First-principles data

1. the product complex of the gas-phase ligand exchange AlF3 + SnCl4 → AlClF2 + SnCl3F, singlet: ωB97X-D3(BJ) Sn-F bond distance (bond that forms during the reaction) 2.08 Å, Mayer bond order of the new Sn–F bond made by the reaction 0.40
2. product adduct in the gas-phase ligand-exchange reaction of InF3 with SnCl4 to give InClF2 and SnCl3F, in the singlet electronic state: ωB97X-D3(BJ) Sn-F bond distance (bond that forms during the reaction) 2.05 Å, Mayer bond order of the new Sn–F bond made by the reaction 0.47